| formula | system | method | remark | result |
|---|---|---|---|---|
| the gas-phase reaction Ge(NEt2)2 → GeH(NEt2) + EtN=CHMe | - | PBE0-D3(BJ) | - | magnitude of the imaginary vibrational frequency at the first-order saddle point 666 cm^-1; dTS(C-H), breaking bond 1.689 angstrom; dTS(Ge-N), breaking bond 2.099 angstrom; forming Ge-H bond length in the transition state 1.693 angstrom |
| gas-phase reaction Y(MeCp)3 + H2O → Y(MeCp)2(OH) + MeCpH | - | PBE0-D3(BJ) | - | magnitude of the imaginary vibrational frequency at the first-order saddle point 1039 cm^-1; dTS(O-H), breaking bond 1.334 angstrom; dTS(Y-C), breaking bond 3.590 angstrom; forming C-H bond length in the transition state 1.324 angstrom; forming Y-O bond length in the transition state 2.211 angstrom |
| gas-phase reaction Ti(NEt2)4 → TiH(NEt2)3 + EtN=CHMe | - | PBE0-D3(BJ) | - | magnitude of the imaginary vibrational frequency at the first-order saddle point 232 cm^-1; dTS(C-H), breaking bond 2.134 angstrom; dTS(Ti-N), breaking bond 2.413 angstrom; forming Ti-H bond length in the transition state 1.811 angstrom |
| gas-phase reaction Ta(NtBu)(NEt2)3 + H2 → Ta(NtBu)H(NEt2)2 + HNEt2 | - | PBE0-D3(BJ) | - | magnitude of the imaginary vibrational frequency at the first-order saddle point 1117 cm^-1; breaking H-H bond length in the transition state 0.991 angstrom; dTS(Ta-N), breaking bond 2.148 angstrom; forming N-H bond length in the transition state 1.363 angstrom; forming Ta-H bond length in the transition state 2.061 angstrom |
| gas-phase reaction Al(iPr-amd)(CH3)2 → Al(CH3CH(CH2)NC(CH3)NCH(CH3)CH3)(CH3) + CH4 | iPr-amd: N,N'-diisopropylacetamidinate | PBE0-D3(BJ) | - | abs(ν_imag) at the TS 1359 cm^-1; dTS(C-H), breaking bond 1.603 angstrom; dTS(Al-C), breaking bond 2.222 angstrom; C-H bond length in the transition state (forming bond) 1.361 angstrom |
| gas-phase reaction CH3CH2NHCH3 → CH3NH2 + C2H4 | - | PBE0-D3(BJ) | - | abs(ν_imag) at the TS 1033 cm^-1; dTS(C-H), breaking bond 1.738 angstrom; dTS(C-N), breaking bond 1.557 angstrom; N-H bond length in the transition state (forming bond) 1.138 angstrom |
| gas-phase reaction HfCp(OiPr)3 → HfCpH(OiPr)2 + Me2CO | - | PBE0-D3(BJ) | - | magnitude of the imaginary vibrational frequency at the first-order saddle point 101 cm^-1; dTS(C-H), breaking bond 2.177 angstrom; dTS(Hf-O), breaking bond 2.532 angstrom; forming Hf-H bond length in the transition state 1.887 angstrom |
| gas-phase reaction SbH2(NHtBu) → SbH + tBuNH2 | - | PBE0-D3(BJ) | - | magnitude of the imaginary vibrational frequency at the first-order saddle point 1483 cm^-1; dTS(Sb-H), breaking bond 1.821 angstrom; dTS(Sb-N), breaking bond 2.190 angstrom; forming N-H bond length in the transition state 1.457 angstrom |
| gas-phase reaction Al(CH3)Br2 → AlBr + CH3Br | - | PBE0-D3(BJ) | - | abs(ν_imag) at the TS 742 cm^-1; dTS(Al-Br), breaking bond 2.482 angstrom; dTS(Al-C), breaking bond 2.678 angstrom; C-Br bond length in the transition state (forming bond) 2.393 angstrom |
| the gas-phase reaction AlH2(NMe2) → AlH + HNMe2 | - | PBE0-D3(BJ) | - | magnitude of the imaginary vibrational frequency at the first-order saddle point 1396 cm^-1; dTS(Al-H), breaking bond 1.696 angstrom; dTS(Al-N), breaking bond 1.917 angstrom; forming N-H bond length in the transition state 1.489 angstrom |
| the gas-phase reaction Sn(OtBu)4 + H2S → Sn(OtBu)3(SH) + tBuOH | - | PBE0-D3(BJ) | - | magnitude of the imaginary vibrational frequency at the first-order saddle point 624 cm^-1; dTS(S-H), breaking bond 1.517 angstrom; dTS(Sn-O), breaking bond 2.042 angstrom; forming O-H bond length in the transition state 1.338 angstrom; forming Sn-S bond length in the transition state 2.869 angstrom |
| gas-phase reaction TaCl5 + NH3 → TaCl4(NH2) + HCl | - | PBE0-D3(BJ) | - | magnitude of the imaginary vibrational frequency at the first-order saddle point 195 cm^-1; dTS(N-H), breaking bond 1.673 angstrom; dTS(Ta-Cl), breaking bond 2.991 angstrom; forming Cl-H bond length in the transition state 1.362 angstrom; forming Ta-N bond length in the transition state 2.035 angstrom |
| gas-phase reaction PH2(hmds) → PH + SiMe3(NHSiMe3) | hmds: bis(trimethylsilyl)amido | PBE0-D3(BJ) | - | magnitude of the imaginary vibrational frequency at the first-order saddle point 1480 cm^-1; dTS(P-H), breaking bond 1.574 angstrom; dTS(P-N), breaking bond 1.956 angstrom; forming N-H bond length in the transition state 1.289 angstrom |
| gas-phase reaction ZnH(OEt) → ZnH(OH) + C2H4 | - | PBE0-D3(BJ) | - | magnitude of the imaginary vibrational frequency at the first-order saddle point 1626 cm^-1; dTS(C-H), breaking bond 1.533 angstrom; dTS(O-C), breaking bond 1.709 angstrom; forming O-H bond length in the transition state 1.152 angstrom |
| gas-phase reaction WCl5 + H2 → WHCl4 + HCl | - | PBE0-D3(BJ) | spin-orbit coupling is treated only roughly | magnitude of the imaginary vibrational frequency at the first-order saddle point 389 cm^-1; breaking H-H bond length in the transition state 0.963 angstrom; dTS(W-Cl), breaking bond 2.602 angstrom; forming Cl-H bond length in the transition state 1.585 angstrom; forming W-H bond length in the transition state 1.833 angstrom |
| gas-phase reaction Zr(NEt2)4 + NH3 → Zr(NH2)(NEt2)3 + HNEt2 | - | PBE0-D3(BJ) | - | magnitude of the imaginary vibrational frequency at the first-order saddle point 1215 cm^-1; dTS(N-H), breaking bond 1.263 angstrom; dTS(Zr-N), breaking bond 2.332 angstrom; forming N-H bond length in the transition state 1.321 angstrom; forming Zr-N bond length in the transition state 2.337 angstrom |
| gas-phase reaction Al(CH3CH(CH2)CH3)Br2 → AlHBr2 + CH3C(CH2)CH3 | - | PBE0-D3(BJ) | - | abs(ν_imag) at the TS 651 cm^-1; dTS(C-H), breaking bond 1.735 angstrom; dTS(Al-C), breaking bond 2.046 angstrom; Al-H bond length in the transition state (forming bond) 1.652 angstrom |
| gas-phase reaction RuCl3 + H2 → RuHCl2 + HCl | - | PBE0-D3(BJ) | - | magnitude of the imaginary vibrational frequency at the first-order saddle point 641 cm^-1; breaking H-H bond length in the transition state 1.944 angstrom; dTS(Ru-Cl), breaking bond 2.395 angstrom; forming Cl-H bond length in the transition state 1.794 angstrom; forming Ru-H bond length in the transition state 1.566 angstrom |
| gas-phase reaction Ni(acac)2 + H2 → NiH(acac) + Hacac | acac: acetylacetonato | PBE0-D3(BJ) | a ground state's spin is unsure | magnitude of the imaginary vibrational frequency at the first-order saddle point 423 cm^-1; breaking H-H bond length in the transition state 0.886 angstrom; dTS(Ni-O), breaking bond 2.766 angstrom; forming O-H bond length in the transition state 1.470 angstrom; forming Ni-H bond length in the transition state 1.590 angstrom |
| gas-phase reaction Si(OMe)4 → SiH(OMe)3 + HCHO | - | PBE0-D3(BJ) | - | magnitude of the imaginary vibrational frequency at the first-order saddle point 424 cm^-1; dTS(C-H), breaking bond 1.445 angstrom; dTS(Si-O), breaking bond 2.239 angstrom; forming Si-H bond length in the transition state 1.580 angstrom |
| gas-phase reaction Cu(acac)2 + HF → CuF(acac) + Hacac | acac: acetylacetonato | PBE0-D3(BJ) | - | magnitude of the imaginary vibrational frequency at the first-order saddle point 86 cm^-1; dTS(F-H), breaking bond 1.003 angstrom; dTS(Cu-O), breaking bond 2.409 angstrom; forming O-H bond length in the transition state 1.406 angstrom; forming Cu-F bond length in the transition state 2.126 angstrom |
| gas-phase reaction SnEt4 + NH3 → SnEt3(NH2) + C2H6 | - | PBE0-D3(BJ) | - | magnitude of the imaginary vibrational frequency at the first-order saddle point 1077 cm^-1; dTS(N-H), breaking bond 1.170 angstrom; dTS(Sn-C), breaking bond 2.715 angstrom; forming C-H bond length in the transition state 1.577 angstrom; forming Sn-N bond length in the transition state 2.222 angstrom |
| gas-phase reaction Sr(C5Me5)2 + HF → Sr(C5Me5)F + C5Me5H | - | PBE0-D3(BJ) | - | magnitude of the imaginary vibrational frequency at the first-order saddle point 441 cm^-1; dTS(F-H), breaking bond 1.102 angstrom; dTS(Sr-C), breaking bond 2.962 angstrom; forming C-H bond length in the transition state 1.481 angstrom; forming Sr-F bond length in the transition state 2.425 angstrom |
| gas-phase reaction MoCpH(CO)3 + NH3 → MoCp(NH2)(CO)3 + H2 | - | PBE0-D3(BJ) | - | magnitude of the imaginary vibrational frequency at the first-order saddle point 1143 cm^-1; dTS(N-H), breaking bond 1.479 angstrom; dTS(Mo-H), breaking bond 1.930 angstrom; forming H-H bond length in the transition state 0.950 angstrom; forming Mo-N bond length in the transition state 2.114 angstrom |
| the gas-phase reaction Sn(NiPr2)4 → Sn(NHiPr)(NiPr2)3 + propene | - | PBE0-D3(BJ) | - | magnitude of the imaginary vibrational frequency at the first-order saddle point 1078 cm^-1; dTS(C-H), breaking bond 1.685 angstrom; dTS(N-C), breaking bond 1.574 angstrom; forming N-H bond length in the transition state 1.150 angstrom |
| gas-phase reaction SnF4 + H2O → SnF3(OH) + HF | - | PBE0-D3(BJ) | - | magnitude of the imaginary vibrational frequency at the first-order saddle point 610 cm^-1; dTS(O-H), breaking bond 1.247 angstrom; dTS(Sn-F), breaking bond 2.167 angstrom; forming F-H bond length in the transition state 1.119 angstrom; forming Sn-O bond length in the transition state 2.038 angstrom |
| gas-phase reaction Al(OtBu)3 + H2S → Al(OtBu)2(SH) + tBuOH | - | PBE0-D3(BJ) | - | magnitude of the imaginary vibrational frequency at the first-order saddle point 664 cm^-1; dTS(S-H), breaking bond 1.509 angstrom; dTS(Al-O), breaking bond 1.780 angstrom; forming O-H bond length in the transition state 1.415 angstrom; forming Al-S bond length in the transition state 2.450 angstrom |
| gas-phase reaction SiBr4 + NH3 → SiBr3(NH2) + HBr | - | PBE0-D3(BJ) | - | magnitude of the imaginary vibrational frequency at the first-order saddle point 127 cm^-1; dTS(N-H), breaking bond 1.086 angstrom; dTS(Si-Br), breaking bond 3.091 angstrom; forming Br-H bond length in the transition state 1.972 angstrom; forming Si-N bond length in the transition state 1.844 angstrom |
| the gas-phase reaction Se(NiPr2)2 → SeH(NiPr2) + iPrN=CMe2 | - | PBE0-D3(BJ) | - | magnitude of the imaginary vibrational frequency at the first-order saddle point 263 cm^-1; dTS(C-H), breaking bond 1.302 angstrom; dTS(Se-N), breaking bond 2.471 angstrom; forming Se-H bond length in the transition state 1.783 angstrom |
| gas-phase reaction InH3 + NH3 → InH2(NH2) + H2 | - | PBE0-D3(BJ) | - | magnitude of the imaginary vibrational frequency at the first-order saddle point 1276 cm^-1; dTS(N-H), breaking bond 1.438 angstrom; dTS(In-H), breaking bond 2.091 angstrom; forming H-H bond length in the transition state 0.967 angstrom; forming In-N bond length in the transition state 2.176 angstrom |
| gas-phase reaction Hf(iBu)4 → HfH(iBu)3 + Me2C=CH2 | - | PBE0-D3(BJ) | - | magnitude of the imaginary vibrational frequency at the first-order saddle point 109 cm^-1; dTS(C-H), breaking bond 2.043 angstrom; dTS(Hf-C), breaking bond 2.504 angstrom; forming Hf-H bond length in the transition state 1.869 angstrom |
| gas-phase reaction SnH3(OtBu) → SnH3(OH) + Me2C=CH2 | - | PBE0-D3(BJ) | - | magnitude of the imaginary vibrational frequency at the first-order saddle point 1711 cm^-1; dTS(C-H), breaking bond 1.332 angstrom; dTS(O-C), breaking bond 1.993 angstrom; forming O-H bond length in the transition state 1.287 angstrom |